First-principles data

- a-SiO2/largely crystalline HfO2 with a mixed DyO_x–YO_x layer (75% Dy, 25% Y): r2SCAN with HSE06's opening (remark: a learned potential made the glass; 4f levels left out) calculated band gap of the slab 4.976 eV
- HfO2 (001) (baddeleyite type)–Cd (0001) interface: r2SCAN+rVV10 interface distance d_int 2.30 Å
- SrMoO4 (001) (I41/a)/GaAs (100) (F-43m) heterojunction: r2SCAN+rVV10 with HSE06 band edges hole barrier from SrMoO4 into GaAs -4.43 eV, electron barrier from GaAs into SrMoO4 -0.55 eV
- P6222 NbGe2(10-10) on I-42d ZnCN2(110): r2SCAN+rVV10 (remark: this method failed a lab check: work of separation) interface separation energy 1.02 J/m2